First-principles data

## Nb3TaRu4 (P4/mmm)
PBEsol results
elastic constant C33: 363.7 GPa
elastic constant C44: 64.91 GPa
Poisson's ratio (Hill average): 0.355
longitudinal speed of sound in a polycrystal: 5.556 km/s
transverse speed of sound in a polycrystal: 2.637 km/s
elastic Debye temperature: 353.8 K

## CSe2 (P42/mnm)
rVV10 results
elastic constant C33: 10.89 GPa
elastic constant C44: 3.20 GPa
Poisson's ratio (Hill average): 0.380

## CsCuSe (P6$_{3}$/mmc)
BEEF-vdW results
elastic constant C33: 48.01 GPa
elastic constant C44: 13.43 GPa
Poisson's ratio (Hill average): 0.235
longitudinal speed of sound in a polycrystal: 3.261 km/s
transverse speed of sound in a polycrystal: 1.920 km/s
elastic Debye temperature: 203.1 K

## AgAl$_{2}$Se$_{4}$ (P-42m)
PBEsol results
elastic constant C33: 53.95 GPa
elastic constant C44: 15.42 GPa
Poisson's ratio (Hill average): 0.344
longitudinal speed of sound in a polycrystal: 3.520 km/s
transverse speed of sound in a polycrystal: 1.716 km/s
elastic Debye temperature: 197.7 K

## LaLuSb$_{2}$ (P4/mmm)
r²SCAN results
elastic constant C33: 143.4 GPa
elastic constant C44: 25.02 GPa
Poisson's ratio (Hill average): 0.244
longitudinal speed of sound in a polycrystal: 3.865 km/s
transverse speed of sound in a polycrystal: 2.250 km/s
elastic Debye temperature: 234.2 K

## CuCd$_{2}$AlTe$_{4}$ (I-42m)
r²SCAN results
elastic constant C33: 65.23 GPa
elastic constant C44: 25.65 GPa
Poisson's ratio (Hill average): 0.322
longitudinal speed of sound in a polycrystal: 3.631 km/s
transverse speed of sound in a polycrystal: 1.860 km/s
elastic Debye temperature: 197.5 K

## V$_{6}$WPd (I4/mmm)
r²SCAN results
elastic constant C33: 344.0 GPa
elastic constant C44: 71.05 GPa
Poisson's ratio (Hill average): 0.332
longitudinal speed of sound in a polycrystal: 6.025 km/s
transverse speed of sound in a polycrystal: 3.022 km/s
elastic Debye temperature: 422.1 K

## Mg2Hg3ZnS6 (P3m1), on the lattice of Cd2Hg3ZnS6
PBEsol results
elastic constant C33: 93.55 GPa
elastic constant C44: 16.21 GPa
Poisson's ratio (Hill average): 0.340
longitudinal speed of sound in a polycrystal: 3.861 km/s
transverse speed of sound in a polycrystal: 1.901 km/s
elastic Debye temperature: 219.6 K